First-principles data

Within r2SCAN, interstitial I in IrSi (Pnma) (another low site, I takes a site of Si and pushes that atom out, I next to 6 Ir and 2 Si, host Si displaced off the lattice sites, 0.12 Å from the nearest ideal Si site) is found to have a partial charge on iodine from Bader analysis of 0.33 e and an I Bader volume of 19.1 Å^3.

Within DD-r2SCAN, an oxygen vacancy neighboring a magnesium dopant on a hafnium site in HZO (Pc) (at an O site coordinated by 2 Hf and 1 Zr (mean distance 2.11 Å), magnetic moment 1 μB in charge state -1 and 0 μB in charge state -2, metastable configuration in charge state -2) is found to have a (−/2−) thermodynamic transition level above the valence band edge of 5.24 eV and a (−/2−) thermodynamic transition level below the conduction band edge of 1.10 eV.

Within HSE06, a nitrogen dopant on an oxygen site neighboring a nitrogen dopant on an oxygen site in hafnium dioxide (Pca2$_1$) (charge +1, spin 1/2, on the O site with 3 Hf at a mean 2.10 Å and the O site with 3 Hf at a mean 2.10 Å, about C1 symmetry, nucleus: N with 1 N at 1.37 Å and 2 Hf at 2.05 to 2.16 Å, part of the defect and with the most spin) (remark: the electron may be partly the host's own) is found to have a ¹⁴N Fermi contact hyperfine constant of 20.8 MHz, a dipolar hyperfine coupling T of ¹⁴N (A∥ = A$_{iso}$ + 2T) of 28.7 MHz, a quadrupolar coupling constant C$_Q$ for nitrogen-14 of -4.55 MHz, an EFG asymmetry parameter η of 0.26, a spin-up minus spin-down electron count in the atom's Voronoi cell of 0.569 electrons and a s-projected spin magnetization within the atom's PAW sphere of 0.014 electrons.

Within HISS, O interstitial defect in amorphous In$_2$O$_3$ (site hosting a peroxo group at defect charge 0, one O bound to two In (2.16, 2.22 Å) and the other to three In (2.11, 2.33, 2.53 Å)) (remark: a learned potential made the glass; not checked against measurements, and a related check on crystals missed; a single hole may be bound too weakly; one site in one model) is found to have an effective two-electron correlation energy (U_eff) of -0.67 eV.

Within r2SCAN+rVV10 on rev-vdW-DF2 geometries, an ordered monolayer of the phosphonic acid C12H27O3P (R-PO(OH)2 → RPO3H* + ½ H2, R = dodecyl) on adsorbate-free Ti(0001) surface (coverage 4.49 molecules nm⁻², 1 per surface cell) (remark: this kind of calculation missed its lab check; r2SCAN+rVV10's magnetism here may be an artefact; such changes were mostly too negative; without spin, though the layer may be magnetic) is found to have a ΔΦ of -2.40 eV.

Within transition-state theory on HSE06-D3(BJ)//r2SCAN+rVV10 with a ωB97M-V cluster correction, the reaction GeH3C4H9(g) → GeH2C4H9* + H* (dissociative adsorption) at the two atoms of one dimer (bare Ge and bare Ge) on otherwise H-covered Ge(001)-2×1 (2.56 nm² cell) (remark: r2SCAN+rVV10 missed its lab check on barriers) is found to have a log10 k$_{ads}$→TS (k in s⁻¹) at 300 °C of 6.7, a log10 k$_{ads}$→TS (k in s⁻¹) at 400 °C of 7.5 and a log10 k$_{ads}$→TS (k in s⁻¹) at 500 °C of 8.1.

Within transition-state theory on rev-vdW-DF2//r2SCAN+rVV10, the ligand transfer F* + In(CH3)3 → CH3* + InF(CH3)2, which hands CH3 to a top Si atom (originally bonded to 3 N and 1 F) on F/NH-terminated β-Si$_3$N$_4$(0001) (6.0 F/nm², 6.0 NH/nm²) (1.50 nm^2 surface supercell) (remark: r2SCAN+rVV10 missed its lab check on barriers; a higher saddle may lie on the way) is found to have a log10 of the rate per empty site in s⁻¹ for gas-phase reactant at 1 Torr crossing the barrier at 150 °C of -17.8, a log10 of the rate per empty site in s⁻¹ for gas-phase reactant at 1 Torr crossing the barrier at 250 °C of -14.7, a log10 of the rate per empty site in s⁻¹ for gas-phase reactant at 1 Torr crossing the barrier at 350 °C of -12.5, a log10 k$_{ads}$→TS (s⁻¹) at 150 °C, adsorbed state as reactant of -10.1, a log10 k$_{ads}$→TS (s⁻¹) at 250 °C, adsorbed state as reactant of -6.1 and a log10 k$_{ads}$→TS (s⁻¹) at 350 °C, adsorbed state as reactant of -3.3.

Molybdenum at an interstitial site in Bi$_3$SbTe$_6$ (R$\bar{3}$m) (ordered alloy) was studied in DD-RSH-CAM (remark: a lower state may be missing; a further charge may be stable; this method missed its lab check), where its maximum stable charge state equals 3 e and its lowest stable charge state equals 0.00 e.

An yttrium dopant on a lanthanum site neighboring a silicon dopant on a lanthanum site in hexagonal lanthanum(III) oxide (P$\bar{3}$m1) (charge 0, spin 1/2, about Cs symmetry, nucleus: La with 7 O at 2.35 to 2.75 Å, 6.64 Å from the atom with the most spin, mean of 2 alike) was studied in r2SCAN on HSE06 geometries (remark: this charge is never the stable one), where its spin-up minus spin-down electron count in the atom's Voronoi cell equals 0.004 electrons.

Within r2SCAN, an O atom (bonded to 1 In and 2 Ga; 3.57 Å from the defect) at interstitial H (charge -1; as H on metal; nearest metals Ga at 1.7 Å, In at 1.9 Å, Ga at 3.0 Å, Ga at 3.3 Å and In at 3.3 Å) in amorphous In-Ga oxide (In:Ga = 1:2) (remark: not checked against measurements; a learned potential made the glass; usually not the lowest form at this charge; without the cell's charged background, about 0.2 eV higher per unit of positive charge; with the core hole its sign may differ) is found to have an initial-state O 1s core-level shift (CLS) from the mean O binding energy in the defect-free film of 0.21 eV and an initial-state O 1s core-level binding energy shift relative to the same atom in the defect-free structure of 0.05 eV.

The etch step (*Ge)GeH3 + *Ge-H → *Ge + *Ge + GeH4(g) (GeH4 leaving, with a neighbour's H; once the site has reacted with 2 H2) on H/Si$_{0.5}$Ge$_{0.5}$(100)-(2×1) at a coverage of one H on each dimer atom (supercell cross-section 1.22 nm²) was studied in rev-vdW-DF2//r2SCAN+rVV10 (remark: not checked against measurements; may include the relief of strain in an etched pit; one random arrangement of the alloy), where its reaction energy to the pre-desorption adsorbed state equals 0.82 eV.

Within r2SCAN ΔSCF on r2SCAN+rVV10 geometries, a W atom (bonded to 5 Cl, and to O of the surface) of intact adsorbed WCl5 on Mo(110) slab with a p(2×1) array of O adatoms in threefold-coordinated hollows (½ monolayer) (surface coverage 0.89 nm⁻²) (remark: not checked against measurements; partly dissociated, with a bond stretched by over 18%; at best metastable, as a reacted form is lower; about the mean of a spin-split line; less sure for a transition metal in a compound) is found to have an initial-state W 4f7/2 binding energy shift (vs. W bound to 6 F in gaseous WF$_6$, work function of the adsorbate-free surface added) of -3.93 eV.

a 6-cation-layer (0001) free-standing slab of La$_2$O$_3$ in the hexagonal P-3m1 phase (p(2×2), bare surfaces, 1 Al_La per 53 Å² cell in the first subsurface cation layer, hkl on a = 3.9, b = 3.9, c = 6.1 Å) was studied in r2SCAN on r2SCAN+rVV10 geometries (remark: not checked against measurements), where its solution energy (taking up corundum and giving off hexagonal La2O3) equals 1.118 eV per Al and its change in vacuum-level discontinuity on dopant incorporation (surface near the dopants minus remote surface) equals 0.61 eV.

Within optB86b-vdW, a parallel bilayer of CaI2 sliding from AbC AbC to AbC BcA stacking (sites lettered from the bottom, anions in capitals) (remark: not checked against measurements; sensitive to the choice of valence shells) is found to have an E$_b$ (AbC AbC) of 13.87 meV/Å^2, an E$_b$ for sliding from AbC AbC stacking of 19.82 meV per unit cell, an energy barrier per unit area for interlayer sliding away from AbC AbC stacking of 1.157 meV/Å^2, a sliding energy barrier from AbC BcA stacking of 14.69 meV per unit cell and a maximum interlayer shear stress for sliding out of AbC AbC stacking of 221 MPa.

the gas-phase dissociative ionization e⁻ + P(NEt2)2(OH) → P(NEt2)(OH) + NEt2⁺ (rearranged) + 2 e⁻ was studied in PBE0-D3(BJ)//ωB97X-D3(BJ) (remark: not checked against measurements), where its minimum energy thermochemically required for the reaction at 0 K equals 8.02 eV.

Within r2SCAN+rVV10//rev-vdW-DF2, Ir(CH$_2$CHCH$_2$)(CO)$_3$(ads) on NH-precovered Ir(111) with a NH areal density of 5.6 × 10^14 cm⁻² (cell cross-section 1.61 nm^2) (remark: the same calculation in rev-vdW-DF2 missed its lab check on clean surfaces; a bond is so stretched that an adsorbate may be little more than its pieces; a ligand is bound by another atom than usual; the layer rearranges into a higher form than its reference, and a lower one may exist; an adsorbed state may be short-lived; it may split as it lands; the layer has a lower arrangement that the search missed; the search may have missed a lower arrangement of the layer) is found to have a change in adsorption energy relative to the clean surface (positive = weaker binding) of 1.05 eV.

An O atom (bonded to 1 Ga and 2 Zn; 3.22 Å from the defect) at an O vacancy holding one H (charge -1; as H on metal; the missing O was bonded to 1 Ga and 3 Zn; nearest metals Zn at 1.8 Å, Zn at 1.9 Å, Ga at 2.3 Å, Zn at 2.4 Å and Zn at 3.3 Å) in amorphous gallium zinc oxide with an atomic Ga:Zn ratio of 1:2 was studied in HSE06 on r2SCAN geometries (remark: such values missed their lab check; a learned potential made the glass; metals trap two of the electrons, and in HSE06 such forms are almost never as stable as charge +1; includes a lasting rearrangement of the glass), where its C_Q(¹⁷O) equals 4.63 MHz.

The band of the O-H stretch of weakly hydrogen-bonded OH bonded to Hf and Si (one mode per cell) at the reacting site before the step (O)2HfCl2* + H2O → (O)2HfCl(OH)* + HCl (earlier: HfCl4 binds at O-H and loses Cl as HCl, then the grafted group loses Cl as HCl to another O-H) on amorphous SiO$_2$ surface carrying 4.1 × 10¹⁴ OH/cm² (supercell cross-section 1.5 nm²) was studied in rev-vdW-DF2 (remark: one small patch, and a learned potential made the glass), where its mean bond distance of the stretching bonds equals 0.983 Å.

Within LDA on r2SCAN+rVV10 geometries, a free-standing (100) film of 6 cation layers cut from polar orthorhombic (Pca21) HfO2 (polar axis c, 1×2 cell, bare, doped with 2 In for Hf and 1 O vacancy per 51 Å² cell, dopants in the middle layers) (remark: not checked against measurements; the doped film is only metastable; includes a rearrangement of a face) is found to have a solution energy per In from bixbyite-type (C-type) In$_2$O$_3$, precipitating monoclinic HfO$_2$ of 0.818 eV per In and an unsigned change in vacuum-level step relative to the undoped film of 0.33 eV.

Within r2SCAN, the fluorine-on-oxygen substitutional defect in amorphous indium-gallium-zinc oxide (In:Ga:Zn molar ratio of 10:1:1) (defect charge +1, fluoride anion with In–F bonds of 2.15 Å, 2.26 Å and 2.50 Å) (remark: a learned potential made the glass) is found to have a highest local vibrational mode frequency of the defect (harmonic, frozen host) of 375 cm-1 and a Bader charge of that F of -0.79 e.

Mg on Ga's site next to Si on Ga's site in zinc-blende GaAs (F-43m) (in its lowest form at each charge) was studied in DD-r2SCAN, where its lowest principal elastic dipole moment at charge 0 (positive sign: defect expands the lattice) equals 1.4 eV, its intermediate eigenvalue of the elastic dipole tensor in charge state 0 (positive for lattice expansion) equals 1.8 eV and its elastic dipole tensor, max. principal value (q = 0, > 0 for expansion) equals 2.2 eV.

Within harmonic transition-state theory on r2SCAN+rVV10//rev-vdW-DF2, TaBr$_5$* → TaBr$_4$* + Br* over Si-terminated TaSi$_2$(10$\bar{1}$2) in the presence of 3.9 N(CH$_3$)$_2$ per nm² (cell cross-section 1.53 nm^2) (remark: the same calculation in rev-vdW-DF2 missed its lab check on clean surfaces' barriers; the surface itself rearranges; may be too fast, as any rise to the separated fragments isn't counted) is found to have a log10 of the unblocked reaction probability per gas-surface encounter at 300 °C (no blocking by the layer) of -1.5.

A magnesium dopant on an aluminum site neighboring a gallium dopant on an aluminum site in w-aluminum nitride (charge 0, spin 1/2, about Cs symmetry, nucleus: Ga with 4 N at 1.92 to 1.96 Å, part of the defect, 1.96 Å from the atom with the most spin) was studied in HSE06 (remark: the isotropic part lacks core polarization), where its A$_{iso}$(⁶⁹Ga) equals -95.6 MHz and its b(⁶⁹Ga) (axial hf term, A∥ = a + 2b) equals 2.31 MHz.

the reaction CH3CH(CH3)OH* → CH3C(CH3)OH* + H* on Ru(0001) precovered with 5.9 CH3 per nm² (1.02 nm² cell) was studied in r2SCAN+rVV10//rev-vdW-DF2 (remark: the same calculation in rev-vdW-DF2 missed its lab check on clean surfaces' barriers), where its activation energy from the adsorbed reactant equals 1.32 eV, its transition-state energy referenced to the vapor-phase reactant equals 0.62 eV and its change in transition-state energy from the clean surface, with both energies relative to the gas equals 0.94 eV.

One impact of a neutral 25 eV Ar atom on Si(111), with one H on each top Si atom, after 5.2 exchanges per nm² of H for Br (incident along the normal, on a line that passes 0.73 Å from Br 2.2 Å above the top and 0.72 Å from Si at the top, slab at 0 K) was studied in r2SCAN (remark: not checked against measurements; one trajectory, not a mean), where its post-impact energy of the relaxed slab and all species leaving it, kinetic energy excluded, with respect to the original slab and the isolated projectile equals 4.48 eV.

Within HSE06, the fluorine-on-oxygen substitutional defect in amorphous indium-gallium-zinc oxide (In:Ga:Zn molar ratio of 5:1:6) (O site, originally CN = 4 with r(O–In) = 1.99, 2.19, 2.20, 2.24 Å) (remark: a learned potential made the glass; not checked against measurements; one site in one model) is found to have a Fermi level, counted upwards from the conduction band minimum, at which the ion takes two electrons and parts into a neutral O vacancy and a distant ion (charge +1) of 0.10 eV.

The reaction HCl(g) → HCl(surface, split or whole) on GaN(0001), with NH2 on three in four of the top Ga atoms and NH3 on the rest, after adsorbing 5.7 HCl per nm² (1.05 nm² cell) was studied in RPBE//r2SCAN+rVV10 (remark: not checked against measurements; a rebuilt layer, which a real surface needn't reach; the polar slab has an unscreened field), where its coverage-averaged reaction energy, 0 → this coverage equals -1.15 eV and its ΔE$_r$ averaged over the coverage interval starting at 3.8 nm⁻² and ending at this coverage equals -1.33 eV.

A germanium dopant on a titanium site in titanium monocarbide (Fm$\bar{3}$m) was studied in optB86b-vdW on r2SCAN geometries (remark: not checked against measurements), where its defect formation energy of dissolved Ge, chemical potentials fixed by bulk Ge and bulk Ti equals 6.11 eV.

A nitrogen dopant on an oxygen site in magnesia (Fm$\bar{3}$m) (N↑ − N↓ equivalent to 0 μB at q = +3 and 1 μB at q = +2) was studied in DD-r2SCAN (remark: it has rearranged away from the named sites; a lower electronic state was found; one charge is never the lowest (negative U); such values missed their lab check), where its E$_{em}$ for electron capture at q = +3 (vertical, if radiative) equals 2.39 eV and its E$_{abs}$ for hole photoemission to the valence band from q = +3 (vertical) equals 6.23 eV.

Within TASK on r2SCAN geometries, the F-43m AlSb host with beryllium incorporated at 1.56% of the aluminum lattice positions (2.7×10²⁰ cm⁻³) (regular array of uncharged dopant atoms, r2SCAN+rVV10-optimized cell of the undoped host, spin-orbit effects omitted) (remark: the same calculation in HSE06 missed its lab check) is found to have a hole effective mass from the plasma frequency of 0.399 m_0 and a ħω_p of 0.962 eV.

An O atom (bonded to 1 In and 2 Ga; 2.59 Å from the defect) at interstitial H (charge -1; as H on metal; nearest metals Ga at 1.6 Å, Ga at 1.8 Å, Ga at 2.8 Å, In at 3.0 Å and Ga at 3.2 Å) in amorphous oxide with a metal composition of In:Ga:Zn = 1:2:1 was studied in LAK on r2SCAN geometries (remark: such values missed their lab check; a learned potential made the glass; usually not the lowest form at this charge), where its C_Q(¹⁷O) equals 3.62 MHz.

A Ga atom (bonded to 4 O; 3.29 Å from the defect) at interstitial H (charge -1; as a hydroxyl; nearest metals Ga at 2.5 Å, Zn at 2.6 Å, Ga at 2.7 Å, Zn at 2.8 Å and Ga at 3.0 Å) in amorphous Ga-Zn oxide (Ga:Zn = 5:1) was studied in r2SCAN (remark: not checked against measurements; a learned potential made the glass; metals trap two of the electrons; without the cell's charged background, about 0.2 eV higher per unit of positive charge; with the core hole its sign may differ), where its initial-state Ga 1s core-level shift (CLS) from the mean Ga binding energy in the defect-free film equals 0.08 eV and its initial-state Ga 1s core-level binding energy shift relative to the same atom in the defect-free structure equals -0.01 eV.